First-principles data

| Compound | Case | Functional | Remark | ΔBE(Ti 2p3/2) vs. the substrate peak [eV] |
|---|---|---|---|---|
| hydroxylated (001) surface of anatase TiO2 with 4.7 terminal OH groups per nm² | surface Ti atom (bonded to 5 O, and to O of the adsorbate; 1.6 Å below the adsorbate-free surface's top heavy atom; one of 2 alike) beside reacted MeSO3H (split into CH3O3S (on Ti) and H (on O)), adsorption density 0.78 nm⁻² | HSE06 ΔSCF on r²SCAN+rVV10 geometries | its lab check passed, but had no case like this; the real surface's full reconstruction is left out; other products may be lower; less sure for a transition metal in a compound | 0.06 |